DFT results

Compound; Symmetry; Method; Result; experiment
Ag15Cd8MoSi8Te8Se24; P1; r2SCAN+rVV10; "crystal density 5.66 g/cm^3; energy above the lowest-energy combination of other phases 115 meV atom⁻¹; atomization energy per atom 3.24 eV per atom; Fermi-level density of states 0.00 per eV per atom"; -
stishovite (SiO₂); #136; r2SCAN+rVV10; "crystal density 4.29 g/cm^3; atomization energy per atom 6.47 eV per atom"; density 4.287 g/cm³ (stishovite), cohesive energy 1809.7 kJ/mol (stishovite, 298 K, enthalpy of atomisation from thermochemical data)
full-Heusler Fe₂TaGa; -; r2SCAN; "crystal density 11.30 g/cm^3; energy above the lowest-energy combination of other phases 56 meV atom⁻¹; atomization energy per atom 5.18 eV per atom; Fermi-level density of states 0.40 per eV per atom"; -
NiMo2O7; P21; r2SCAN+U; "crystal density 3.64 g/cm^3; energy above the lowest-energy combination of other phases 53 meV atom⁻¹"; -